DFT results

## ZrNCl in R-3m
r²SCAN+D3(BJ) results
electron effective mass m*: 0.81 m₀

## Mg2Ga3AlO8 in R-3m
BLYP results
electron effective mass m*: 0.31 m₀